Within vdW-DF-cx, SiGeO₄ (I-4) is found to have an atomic volume of 14.2 Å3/atom.